PBEsol, with HSE06's band energies predicts that palladium diphosphide (C2/c) (carriers: electrons) has a mobility of electrons along the most favourable axis, calculated with full matrix elements of 2900 cm2/V·s, an electron weighted mobility μ_w (mobility × DOS mass^(3/2)) of 560 cm2/V·s, an electron transport relaxation time τ_e of 180 fs, a magnitude of the Seebeck coefficient at an electron concentration of 10¹⁸ cm⁻³ in that model of 360 μV/K, a share of electron resistivity from LA and TA phonon scattering (nearest 5%) of 30 % and an electron density-of-states effective mass (HSE06) of 0.55 m₀.